First-principles data

Task: estimate the r²SCAN with independent particles and HSE06's gap result for orthorhombic Ca2Se4Si (#62) (gap: HSE06, wavelength: 589, thickness: 500).
Answer: difference in optical absorption threshold between polarizations 0.11 eV, α(589 nm) 0.00 per μm, maximum theoretical power conversion efficiency (PCE) of a solar absorber layer 500 nm thick 0.4 %, ion-clamped dielectric constant within the independent-particle approximation (IPA) 4.78 and Abbe number 17.2

Task: estimate the r²SCAN with independent particles and G0W0's gap result for TaBO4 (I41/amd) (gap: G0W0, wavelength: 589, thickness: 500).
Answer: difference in optical absorption threshold between polarizations 0.16 eV, α(589 nm) 0.00 per μm, maximum theoretical power conversion efficiency (PCE) of a solar absorber layer 500 nm thick 0.0 %, ion-clamped dielectric constant within the independent-particle approximation (IPA) 4.26 and Abbe number 45.8

Task: estimate the r²SCAN with independent particles and HSE06's gap result for Sr3(BO3)P (P63/mmc) (gap: HSE06, wavelength: 589, thickness: 500).
Answer: difference in optical absorption threshold between polarizations 0.05 eV, α(589 nm) 0.00 per μm, maximum theoretical power conversion efficiency (PCE) of a solar absorber layer 500 nm thick 1.7 %, ion-clamped dielectric constant within the independent-particle approximation (IPA) 4.43 and Abbe number 10.2

Task: estimate the r²SCAN with independent particles and HSE06's gap result for monoclinic Li2ZrO3 (C2/c) (gap: HSE06, wavelength: 589, thickness: 500).
Answer: difference in optical absorption threshold between polarizations 0.05 eV, α(589 nm) 0.00 per μm, maximum theoretical power conversion efficiency (PCE) of a solar absorber layer 500 nm thick 0.0 %, ion-clamped dielectric constant within the independent-particle approximation (IPA) 3.68 and Abbe number 41.9

Task: estimate the r²SCAN with independent particles and HSE06's gap result for orthorhombic Al20Gd11O48Sb (#22) (gap: HSE06, wavelength: 589, thickness: 500).
Answer: difference in optical absorption threshold between polarizations 0.41 eV, α(589 nm) 0.00 per μm, maximum theoretical power conversion efficiency (PCE) of a solar absorber layer 500 nm thick 0.0 %, ion-clamped dielectric constant within the independent-particle approximation (IPA) 3.52 and Abbe number 46.8

Q: What does r²SCAN with independent particles and HSE06's gap give for rhombohedral LuO2Rb (#166) (gap: HSE06, wavelength: 589, thickness: 500)?
A: The difference in optical absorption threshold between polarizations is 0.05 eV, the α(589 nm) is 0.00 per μm, the maximum theoretical power conversion efficiency (PCE) of a solar absorber layer 500 nm thick is 0.0 %, the ion-clamped dielectric constant within the independent-particle approximation (IPA) is 3.45 and the Abbe number is 42.1.

Task: estimate the r²SCAN with independent particles and HSE06's gap result for trigonal ordered Mg0.5Zn0.5O (#156) (gap: HSE06, wavelength: 589, thickness: 500).
Answer: difference in optical absorption threshold between polarizations 0.25 eV, α(589 nm) 0.00 per μm, maximum theoretical power conversion efficiency (PCE) of a solar absorber layer 500 nm thick 1.1 %, ion-clamped dielectric constant within the independent-particle approximation (IPA) 3.14 and Abbe number 25.3

Q: What does r²SCAN with independent particles and HSE06's gap give for InLiO6Si2 pyroxene (gap: HSE06, wavelength: 589, thickness: 500)?
A: The difference in optical absorption threshold between polarizations is 0.59 eV, the α(589 nm) is 0.00 per μm, the maximum theoretical power conversion efficiency (PCE) of a solar absorber layer 500 nm thick is 0.0 %, the ion-clamped dielectric constant within the independent-particle approximation (IPA) is 2.77 and the Abbe number is 65.1.